{"compound": "MgAg2SnS4", "space_group": "P-42m", "system": "-3% biaxial strain in the (001) plane", "method": "SOGGA", "ΔE vs. the undeformed cell [meV/atom]": 6.417, "average in-plane normal stress (+ tensile, − compressive) [GPa]": -1.498}
{"compound": "B3 AlSb", "system": "(110) biaxial strain, ε = -1.5%", "method": "PET-OMAD-S (machine-learned potential)", "ΔE vs. the undeformed cell [meV/atom]": 4.301, "average in-plane normal stress (+ tensile, − compressive) [GPa]": -1.594}
{"compound": "GaAl₃N₃As", "space_group": "P3m1", "system": "(0001) biaxial strain, ε = -2.4%", "method": "HSE12s", "remark": "doubtful", "ΔE vs. the undeformed cell [meV/atom]": 15.32}
{"compound": "BeO₂", "space_group": "Pa-3", "system": "(001) biaxial strain, ε = +1%", "method": "rMS-RPBEl", "ΔE vs. the undeformed cell [meV/atom]": 1.141, "average in-plane normal stress (+ tensile, − compressive) [GPa]": 3.141}
{"compound": "CsSrH₂F", "space_group": "P4/mmm", "system": "(001) biaxial strain, ε = +3%", "method": "LDA", "ΔE vs. the undeformed cell [meV/atom]": 6.242, "average in-plane normal stress (+ tensile, − compressive) [GPa]": 1.546}
{"compound": "MoRu₂Ni₂", "space_group": "I4mm", "system": "sheared by +3% between the [001] and [110] axes", "method": "PET-OMat-S (machine-learned potential)", "ΔE vs. the undeformed cell [meV/atom]": 5.827, "tangential stress [GPa]": 4.755}
{"compound": "Sc₂TeSe₃", "space_group": "P1", "system": "-4.5% (010) biaxial strain, out-of-plane dimension fixed", "method": "r2SCAN", "ΔE vs. the undeformed cell [meV/atom]": 37.02, "average in-plane normal stress (+ tensile, − compressive) [GPa]": -5.655}
{"compound": "Ba₄Y₃LuO₁₀", "space_group": "Cm", "system": "(010) biaxial strain, ε = -2%", "method": "PET-OMat-S (machine-learned potential)", "ΔE vs. the undeformed cell [meV/atom]": 6.630, "average in-plane normal stress (+ tensile, − compressive) [GPa]": -2.925}
{"compound": "γ-InSe", "space_group": "R3m", "system": "uniaxially strained by -2% along [1-100]", "method": "r2SCAN+D3(BJ)", "ΔE vs. the undeformed cell [meV/atom]": 2.239, "σ_uniaxial (tensile > 0) [GPa]": -1.207}
{"compound": "Y₂PdAg", "space_group": "P4/mmm", "system": "(110) biaxial strain, ε = -1%", "method": "PET-OMat-S (machine-learned potential)", "ΔE vs. the undeformed cell [meV/atom]": 1.696, "average in-plane normal stress (+ tensile, − compressive) [GPa]": -1.205}
{"compound": "Ga₃AlPAs₃", "space_group": "P3m1", "system": "+2% (0001) biaxial strain, out-of-plane dimension fixed", "method": "r2SCAN", "ΔE vs. the undeformed cell [meV/atom]": 10.28, "average in-plane normal stress (+ tensile, − compressive) [GPa]": 3.550}
{"compound": "Li₂MgCdBiSb", "space_group": "Pmm2", "system": "sheared by +1.8% between the [001] and [100] axes", "method": "r2SCAN+SOC", "ΔE vs. the undeformed cell [meV/atom]": 0.716, "tangential stress [GPa]": 0.501}